First-principles data

rev-vdW-DF2 run on the reaction Al(CH3)BrCl* → Al(CH3)Cl* + Br* on Al-terminated Al3Ta(110) finished: Al-Br bond length in the transition state (breaking bond) = 4.94 Å, modulus of the imaginary harmonic frequency of the transition structure on a rigid slab = 12 cm⁻¹, Q_ads^TS (Bader, net) = -1.06 e, zero-point energy contribution to the forward activation barrier = -0.01 eV